compound & system & method & remark & local s spin magnetization inside the PAW sphere [electrons] & p component of the local spin magnetization in the PAW sphere [electrons] \\
\hline
amorphous InGaZnO4 (cooled at 270 K/ps) & O atom (neighbours Ga at 1.87 Å (which has 4 O), In at 2.08 Å (5 O), In at 2.17 Å (4 O), Zn at 2.37 Å (6 O); 3.44 Å from the defect) at an O vacancy (charge +1; the missing O was bonded to 2 In, 1 Ga and 1 Zn; nearest metals In at 1.9 Å, Zn at 2.3 Å, In at 2.8 Å, Ga at 3.3 Å and Ga at 3.4 Å) & LAK on r2SCAN geometries & a learned potential made the glass; it may ionize in a larger cell; this form is never the stable one in HSE06 & 0.009 & 0.058 \\